crystal & symmetry & method & remark & enthalpy of mixing ΔH$_{mix}$ from the F-43m end members ScPdNi$_{4}$ and ScPdCu$_{4}$ [meV per atom] \\
\hline
ScPdCu$_{3}$Ni & R3m & MS2 & doubtful: it includes the strain energy of another functional's geometry & -8.378 \\
ScPdCuNi$_{3}$ & R3m & MS2 & doubtful: it includes the strain energy of another functional's geometry & 10.72 \\